Calculated properties

Q: What does r2SCAN with spin–orbit coupling give for AgLa<sub>5</sub>Te<sub>8</sub> in I-4?
A: The VB spin splitting is 0.00 meV, the energy separation of the spin-split conduction bands is 0.00 meV and the spin-splitting strength α in the conduction band is 0.06 eV Å.

Q: What does r2SCAN give for RuCrV<sub>6</sub> in Cmmm?
A: The shear modulus G is 44.8 GPa, the modulus of elasticity is 126 GPa, the Poisson ratio is 0.41, the density ρ is 7.38 g cm⁻³, the bulk modulus B is 225 GPa and the universal elastic anisotropy index is 3.1.

Task: estimate the HSE06 result for AuIr5S8 in F-43m.
Answer: calculated bandgap E<sub>g</sub> for a single spin orientation 0.76 eV

Task: estimate the r2SCAN result for Pt<sub>5</sub>Rh<sub>6</sub>V in Cmmm.
Answer: absorptive part of the interband relative permittivity at 0.5 eV 213, absorptive part of the interband relative permittivity at 0.75 eV 110, absorptive part of the interband relative permittivity at 1 eV 79, absorptive part of the interband relative permittivity at 1.25 eV 70, absorptive part of the interband relative permittivity at 1.5 eV 55 and absorptive part of the interband relative permittivity at 2 eV 33